First-principles data

cubic Sc₃Ni₆Ga₂ (space group Im3̄m, no. 229)
functional: r²SCAN
imaginary part of the interband dielectric function at 0.5 eV: 103
imaginary part of the interband dielectric function at 0.75 eV: 65
imaginary part of the interband dielectric function at 1 eV: 30
imaginary part of the interband dielectric function at 1.25 eV: 27
imaginary part of the interband dielectric function at 1.5 eV: 33
imaginary part of the interband dielectric function at 2 eV: 26

rhombohedral La₃Mg₇In₂ (space group R3̄m, no. 166)
functional: r²SCAN
imaginary part of the interband dielectric function at 0.5 eV: 78
imaginary part of the interband dielectric function at 0.75 eV: 47
imaginary part of the interband dielectric function at 1 eV: 42
imaginary part of the interband dielectric function at 1.25 eV: 37
imaginary part of the interband dielectric function at 1.5 eV: 32
imaginary part of the interband dielectric function at 2 eV: 18

hexagonal Ti₄ZnSnC₂ (space group P6̄m2, no. 187)
functional: r²SCAN
imaginary part of the interband dielectric function at 0.5 eV: 46
imaginary part of the interband dielectric function at 0.75 eV: 44
imaginary part of the interband dielectric function at 1 eV: 47
imaginary part of the interband dielectric function at 1.25 eV: 27
imaginary part of the interband dielectric function at 1.5 eV: 19
imaginary part of the interband dielectric function at 2 eV: 16

monoclinic Mg₃Ag₆In₂ (space group C2/m, no. 12)
functional: r²SCAN
imaginary part of the interband dielectric function at 3 eV: 8.6
imaginary part of the interband dielectric function at 5 eV: 2.3